crystal	space group	system	method	remark	result
BeAg2SnTe4	I-42m	-	HSE06	-	highest zone-center phonon frequency of the computed cell 453.1 1/cm
In4AlPAs4	I-4m2	-	PBEsol	-	heat of formation -0.24 eV atom⁻¹
SrGaH5	F-43m	on the lattice of BaGaH5	HSE06	doubtful: two programs disagree under PBEsol	softest optical mode frequency at q = 0 (negative if unstable) -50.86 1/cm
NbCo4Al intermetallic	F-43m	uniaxially strained by -0.75% along [001]	HSE06	-	mean density of states in a window of roughly ±0.2 eV centred on EF 0.551 states/eV per atom; ΔE vs. the undeformed cell 0.437 meV/atom; uniaxial normal stress (compression negative) -1.651 GPa
potassium lithium fluoride KLi2F3	Immm	-	r2SCAN+SOC	-	heat of formation -3.08 eV atom⁻¹
zirconium titanium platinum selenide ZrTiPtSe6	P3m1	-	LDA	doubtful: it includes the strain energy of another functional's geometry	heat of formation -0.94 eV atom⁻¹
BeGa2SiN4	I-42m	-	PET-OMAD-S (machine-learned potential)	-	softest optical mode frequency at q = 0 (negative if unstable) 212.9 1/cm; directionally averaged lattice thermal conductivity κL at 300 K 84.10 W/(m·K); lattice thermal conductivity perpendicular to the c axis at 300 K 87.90 W/(m·K); lattice thermal conductivity parallel to c (300 K) 76.50 W/(m·K); isotopically pure lattice thermal conductivity κ_pure at 300 K, averaged over x, y and z 91.67 W/(m·K)
Cu2HgSnTe3Se	Cm	-	r2SCAN	-	ρ 6.541 g/cm^3; ⟨dNN⟩ 2.548 angstrom; unit-cell parameter a 8.710 angstrom; lattice parameter b 8.719 angstrom; lattice constant c 7.449 angstrom; β angle of the conventional unit cell 125.4 degrees